formula	space group	method	remark	formation energy from the elements [eV/atom]	lab value
ZnGeP2	Aem2	LDA	doubtful: it includes the strain energy of another functional's geometry	-0.18	ZnGeP2 (I-42d): formation enthalpy = -96.7 kJ/mol